## InGaZnO4 quenched into the amorphous state at 3 K ps⁻¹, Ga atom (bonded to 4 O; 3.54 Å from the defect) at an O vacancy (charge 0; the missing O was bonded to 3 In and 1 Zn; nearest metals Zn at 1.7 Å, In at 1.8 Å, In at 2.6 Å, In at 3.1 Å and In at 3.3 Å)
r2SCAN results
remark: not checked against measurements; a learned potential made the glass; with the core hole its sign may differ
initial-state ΔBE(Ga 1s) vs. the Ga mean in the defect-free film: -0.12 eV
change in the atom's initial-state Ga 1s binding energy on introducing the defect: -0.01 eV